rev-vdW-DF2 run on the reaction SiIN(CH3)2* → N(CH3)2* + SiI* on Mo/Si-terminated tetragonal MoSi2(110) (remark: not checked against measurements; an adsorbate has partly split) finished: ΔE of reaction with adsorbates at infinite separation = 0.32 eV
RPBE//rev-vdW-DF2 run on the reaction Ni(CH3C(O)CHC(CH2)O)* → Ni* + CH3C(O)CHC(CH2)O* on Al-terminated Ni2Al3(10-11) (remark: this method puts whole depositions too far uphill) finished: ΔE of reaction with adsorbates at infinite separation = -0.67 eV
RPBE//rev-vdW-DF2 run on reaction Cu(P(CH3)3)(acac)* → Cu(CH3C(O)CHC(CH2)O)(P(CH3)3)* + H* on Al/Cu-terminated η2-CuAl(001) (axes b < c < a), acac: acetylacetonate (remark: this method puts whole depositions too far uphill; a bond is so stretched that an adsorbate may be little more than its pieces) finished: ΔE of reaction with adsorbates at infinite separation = -0.48 eV
HSE06-D3(BJ)//r²SCAN+rVV10 run on (110) face of GaP, otherwise bare, reaction H* + H* → H2(g) (recombinative desorption) at two top atoms that face each other across a trough (Ga-H and P-H), A_cell = 1.25 nm² (remark: not checked against measurements; a state may be no true minimum) finished: reaction energy to the adsorbed products, before desorption = 0.02 eV, ΔE_des (gaseous product) = 0.12 eV
optB88-vdW//rev-vdW-DF2 run on reaction (Cp)* → cyclo[CCHCHCHCH]* + H* on Ir(111) precovered with 3.9 N per nm², slab cell with a surface area of 1.03 nm² (remark: not checked against measurements) finished: ΔE of reaction with adsorbates at infinite separation = 0.61 eV
rev-vdW-DF2 run on reaction Pt(Cp)* + H* → Pt* + CpH* on Pt(111) (remark: this method puts whole depositions too far uphill) finished: ΔE of reaction with adsorbates at infinite separation = 0.21 eV
optB88-vdW//rev-vdW-DF2 run on the reaction SiBrCl2* → SiBrCl* + Cl* on Si-terminated Mo5Si3(110) (remark: not checked against measurements) finished: ΔE of reaction with adsorbates at infinite separation = -0.85 eV
RPBE//r²SCAN+rVV10 run on (101)-oriented alpha-cristobalite SiO₂ with a silanol number of 4.9 OH/nm2 (all single silanols), reaction O-Hf(OiPr)3* → O-HfH(OiPr)2* + Me2C=O (β-hydride elimination; following O-H* + Hf(OiPr)4 → O-Hf(OiPr)3* + iPrOH; the grafted Hf is bonded to one O and one OH of the surface), A_cell = 1.63 nm² (remark: not checked against measurements) finished: reaction energy to the separated products = 1.86 eV, reaction energy to the adsorbed products, before desorption = 1.72 eV, ΔE_des (gaseous product) = 0.14 eV
r²SCAN+rVV10//rev-vdW-DF2 run on elementary step CHNH* → CH* + NH* over Al/Cu-terminated CuAl₂(101) (θ phase) (remark: not checked against measurements) finished: ΔE of reaction with adsorbates at infinite separation = -0.40 eV
RPBE//rev-vdW-DF2 run on reaction Al(C2H5)2(Cp)* → Al(C2H5)(Cp)* + C₂H₅* on Al/Ru-terminated RuAl(110) (remark: this method puts whole depositions too far uphill; an adsorbate's ring lies on the surface, and has nearly left its metal) finished: ΔE of reaction with adsorbates at infinite separation = -0.36 eV
rev-vdW-DF2//r²SCAN+rVV10 run on Ru(10-10) with 1.1 Br per nm² on its terrace, etch step *Ru + *Br → RuBr(g) (the Ru is an adatom, and takes Br from the terrace), 0.92 nm² cell (remark: not checked against measurements; another form of the site takes a further ligand with no barrier; its electronic state is in doubt; r2SCAN+rVV10's magnetism here may be an artefact; the open-shell product is less sure) finished: reaction energy to the separated products = 6.71 eV
RPBE//rev-vdW-DF2 run on elementary step CFO* + * → CF* + O* on Rh(100) (remark: not checked against measurements) finished: ΔE of reaction with adsorbates at infinite separation = 0.02 eV
RPBE//r²SCAN+rVV10 run on Ge(001)-(2×1) with no spectator adsorbates around the reaction site, reaction SiCl3* → SiCl2* + Cl* (decomposition of an adsorbed fragment; the group's Cl moves to a surface Ge atom that is bonded to its site, and its Si atom bonds to a surface Ge atom that is bonded to its site) at neighbouring atoms of two dimers in one row (Ge-SiCl3 and Ge-Cl), in-plane supercell area 2.56 nm² (remark: not checked against measurements; a state with two lone dangling bonds may have a lower, spin-polarized form) finished: reaction energy, E(products) − E(reactants) = 0.80 eV
rev-vdW-DF2 run on adsorbed Si₃H₈ → adsorbed SiH₃SiH₂SiH₂ + adsorbed H on Ni/Si-terminated NiSi(111) bearing 1.3 iPr-amd ligands per nm², 1.54 nm² cell, iPr-amd: N,N'-diisopropylacetamidinate (remark: not checked against measurements; an adsorbed state may be short-lived; only a state on top of the layer, and a chemisorbed one may have been missed; it may split as it lands) finished: ΔE of reaction with adsorbates at infinite separation = -1.18 eV
r²SCAN+rVV10 run on GeS₂ in non-crystalline form, reaction S-S + HBr → S-Br + H-S of one molecule with one S-S bond, at one 2.06 Å bond picked as typical, with the attacked S bonded to 2 S, and the leaving S to 1 S and 1 Ge at an angle of 96° to the bond (remark: this method missed its lab check on reaction energies; a learned potential made the glass) finished: ΔE_r with respect to the isolated gas molecule and the empty glass host (exothermic if < 0) = 0.72 eV
r²SCAN+rVV10 run on SrTiO₃ in non-crystalline form, reaction Ti-O + NH3 → Ti-NH2 + H-O of one molecule with one Ti-O bond, at one 1.92 Å bond picked as typical, with the attacked Ti bonded to 5 O, and the leaving O to 3 Ti and 2 Sr at angles of 84°, 92°, 102° and 114° to the bond (remark: this method missed its lab check on reaction energies; a learned potential made the glass; other bonds change too; the search is unsure in glasses with a metal; the attacked bond doesn't fully break) finished: ΔE_r with respect to the isolated gas molecule and the empty glass host (exothermic if < 0) = 1.16 eV